Calculated properties

Q: What does transition-state theory on r2SCAN+rVV10 (no better than guessing on published processes) give for the initial uptake of bis(ethylcyclopentadienyl)ruthenium with no inhibitor on bare Ru(0001) versus hydroxylated wurtzite ZnO(0001), with 5.6 bridging OH per nm² (precursor partial pressure 10 Pa) (remark: this method missed its lab check on sticking probabilities; first steps on ideal surfaces, not a film's selectivity; this approach missed its lab check on selectivity; uptake on Ru(0001) may be too high; uptake on ZnO may be too high)?
A: The decadic logarithm of the uptake rate ratio r(Ru(0001))/r(ZnO) at 150 °C is 10.4.